Sr-Sc-Zn-Ga compound SrScZn2Ga2 (P-3m1) / SevenNet-l3i5 (machine-learned potential) (remark: without LO-TO splitting) / highest phonon wavenumber at q = 0 (without LO–TO splitting) 193 cm-1
PbNbO3 (lead niobium oxide) (Pm-3m) / DFT-HSE06 (remark: without LO-TO splitting) / highest phonon wavenumber at q = 0 (without LO–TO splitting) 541 cm-1